Calculated properties

With HSE06, we obtain for platinum at a substitutional site in diamond cubic elemental silicon (charge -1, spin 1/2, about C1 symmetry, nucleus: Si with 4 Si at 2.35 to 2.38 Å, 3.76 Å from the atom with the most spin) (remark: not the lowest state that a search found; the ground state is unsure) an atomic spin population (Voronoi partitioning) of 0.026 electrons, a s-orbital spin population in the atom's PAW sphere of 0.003 electrons, a spin-up minus spin-down p occupation in the atom's PAW sphere of 0.009 electrons and an atomic d spin population ρ_d (PAW sphere) of 0.001 electrons.
With PBEsol on HSE06 geometries, we obtain for a ruthenium atom occupying a hafnium lattice site in monoclinic hafnium(IV) oxide (space group P2₁/c) (charge 0, spin 1, about C1 symmetry, nucleus: Ru with 6 O at 1.92 to 2.19 Å, part of the defect and with the most spin) an atomic spin population (Voronoi partitioning) of 1.427 electrons.
With HSE06, we obtain for a gallium atom occupying a silicon lattice site in alpha-quartz silicon(IV) oxide (space group P3₂21) (charge 0, spin 1/2, about C1 symmetry, nucleus: Si with 4 O at 1.60 to 1.62 Å, 4.06 Å from the atom with the most spin) (remark: HSE06, which gave the structure, may spread the hole too far) an atomic spin population (Voronoi partitioning) of 0.000 electrons and an atomic d spin population ρ_d (PAW sphere) of 0.001 electrons.
Calculations on a nitrogen atom occupying a carbon lattice site neighboring a vacancy on the silicon sublattice in zinc-blende carborundum (3C polytype, charge 0, spin 3/2, about C3v symmetry, nucleus: Si with 4 C at 1.88 to 1.89 Å, 4.6 Å from the atom with the most spin, mean of 3 alike) with PBEsol on HSE06 geometries (remark: a state with opposed spins is lower; not HSE06's ground state) yield an atomic spin population (Voronoi partitioning) of 0.008 electrons.